compound, symmetry, system, functional, remark, result
CuPt-ordered Ga0.5Al0.5As, -, uniaxial strain ∥ [1-100]: +1.5%, GFN1-xTB (tight binding), -, "energy relative to the unstrained cell 1.232 meV/atom; uniaxial stress, positive in tension 1.158 GPa"
Sn2SO5, "C2/m, No. 12", -, SCAN, -, electron effective mass 0.63 m_e
MgSc6HfO12, "C2, No. 5", -, HSEsol, -, calculated smallest direct gap 5.430 eV
Sr2ZrTiO6, "I4/m, No. 87", -, PBE, -, energy relative to the Pmm2 structure -20.53 meV/atom
MnFe2Co2, "Fmmm, No. 69", -2% isotropic strain within the (001) plane, MEAM (force field), -, "energy relative to the unstrained cell 10.61 meV/atom; mean in-plane stress, positive in tension -7.649 GPa"
La4PdNiO8, "C2/m, No. 12", -, PBE, not the ground state, formation energy -2.47 eV/atom
Li2PdH4, I4/mmm, -, r²SCAN, -, elastic constant C33 68.90 GPa; elastic constant C44 3.36 GPa; Poisson's ratio (Hill average) 0.328
ScInGa2O6, R3, -2.4% uniaxial strain along [1-100], PBEsol, -, "energy relative to the unstrained cell 4.564 meV/atom; uniaxial stress, positive in tension -5.414 GPa"
In2Ga5AlP8, "P3m1, No. 156", "uniaxial [1-100] strain of +3%, laterally clamped", GFN1-xTB (tight binding), -, "energy relative to the unstrained cell 7.335 meV/atom; uniaxial stress, positive in tension 3.319 GPa"
Ruddlesden-Popper Sr2TiO4, -, +2% isotropic strain within the (110) plane, PBE, -, "energy relative to the unstrained cell 7.961 meV/atom; mean in-plane stress, positive in tension 4.610 GPa"
PtTe, "R-3m, No. 166", -1% isotropic strain within the (0001) plane, r2SCAN+rVV10, -, density of states within about 0.2 eV of the Fermi level 0.456 states/eV per atom; mean Fermi velocity 8.698 10⁵ m/s
CrMnCl6, R3, -, LDA, -, magnetic moment 0.13 μB/atom